{"formula": "boron nitride (BN)", "sg": "F-43m, #216", "case": "cleavage along the (111) plane, cleaved between atomic layers 1.56 Å apart, one surface B-terminated and the other N-terminated", "xc": "DFT-r2SCAN", "remark": "not checked against measurements; may depend on the slab's thickness; the slab has begun to turn into another phase", "Griffith work of fracture after relaxation in a 1×1 in-plane cell (both fracture surfaces together) [J/m2]": 11.41}